Li₂MgTi₃Sb₂Te₃ (space group R3m) was studied in DFT-r2SCAN, where its bulk modulus equals 54 GPa. Within r2SCAN+rVV10, CdBr₂Cl₃ (space group P1̄) is found to have a bulk modulus of 18 GPa. Within DFT-r2SCAN, Fe₂Pd₆B (space group Fm3̄m) is found to have a bulk modulus of 178 GPa. Within r2SCAN+rVV10, barium hexafluoroantimonate (space group P1̄) is found to have a bulk modulus of 28 GPa. Ti₂VO₆ (space group Ima2) was studied in r2SCAN+U, where its bulk modulus equals 175 GPa. CuV₈O₂₀ (space group Pmm2) was studied in DFT-r2SCAN, where its bulk modulus equals 56 GPa. CuAlTeS (space group Cc) was studied in DFT-r2SCAN, where its bulk modulus equals 69 GPa. FeInZr2AsO5 (space group P21/c) was studied in DFT-r2SCAN, where its bulk modulus equals 134 GPa. Within DFT-r2SCAN, B₃O₃N (space group P6₃/mmc) is found to have a bulk modulus of 95 GPa. Within DFT-r2SCAN, rock-salt yttrium(III) nitride is found to have a bulk modulus of 170 GPa. Within DFT-r2SCAN, Co₅SiB₂ (space group I4/mcm) is found to have a bulk modulus of 247 GPa. Pt₂InSb (space group Pmn2₁) was studied in r2SCAN+rVV10, where its bulk modulus equals 135 GPa. CuMg₂AlTe₄ (space group I4̄2m) was studied in r2SCAN+rVV10, where its bulk modulus equals 47 GPa. Within DFT-r2SCAN, Fe13Zr2O20 (space group I-4) is found to have a bulk modulus of 182 GPa. Hg₃Cd₄Te₆I₂ (space group Cm) was studied in r2SCAN+rVV10, where its bulk modulus equals 27 GPa. Lu₄Cu₄O₉ (space group P2₁/m) was studied in r2SCAN+U, where its bulk modulus equals 131 GPa. MgSiO3 (space group C2/m) was studied in DFT-r2SCAN, where its bulk modulus equals 144 GPa. Experimentally, MgSiO3 (perovskite, Pnma) has a bulk modulus of 258 GPa (powder, static compression XRD). Within DFT-r2SCAN, Zr₃NbWMoB₂N₄ (space group Amm2) is found to have a bulk modulus of 293 GPa. Within DFT-r2SCAN, Zn2GeS4 (space group I-4) is found to have a bulk modulus of 51 GPa. Within r2SCAN+U+rVV10, (H3O)Fe2O(AsF5)(AsF6)3F2 (space group C2/m) is found to have a bulk modulus of 16 GPa. Within r2SCAN+U, BaV₁₀O₁₇ (space group C2/c) is found to have a bulk modulus of 176 GPa. Ba₃Ru₂O₉ (space group R3̄c) was studied in DFT-r2SCAN, where its bulk modulus equals 79 GPa. Within r2SCAN+U, TaWO₅ (space group P2₁/m) is found to have a bulk modulus of 194 GPa. TiCrIr₂ (space group I4/mmm) was studied in DFT-PBEsol, where its bulk modulus equals 259 GPa.